Computed values

When Sn3Ge3Si10 (Cm) is calculated with HSE06, the theoretical largest gap near E_F is 0.550 eV and the theoretical HOMO-LUMO gap is 0.550 eV.